DFT results

[PET-OMAD-S (machine-learned potential)] ordered W0.5Mo0.5N [P3m1]: elastic constant C44 = 56.57 GPa
[SevenNet-0 (machine-learned potential)] MnS (manganese sulfide) [Fm-3m], (001) surface, 12.4-Å-thick slab (remark: not the ground state): surface energy γ = 0.36 J/m^2